DFT results

According to GGA-PBEsol, indium vanadium selenide (InVSe2) [No. 187] has an atomic volume of 20.9 Å³ per atom.
At the HSE06 hybrid DFT level, TiMo3Ru4 [P-6m2] shows a lowest zone-center optical phonon frequency (negative if imaginary) of -76.76 cm-1.